Simulation summary

Within optB88-vdW//rev-vdW-DF2, Rh(111) with adsorbed Zn(C2H5)F (remark: the same calculation in rev-vdW-DF2 missed its lab check; some starts fell apart, so it may be short-lived) is found to have an adsorption energy ΔE_ads (exothermic negative) of -1.37 eV and a formation energy w.r.t. Zn(s) + CH4(g) + HF(g) + H2(g) of 0.31 eV.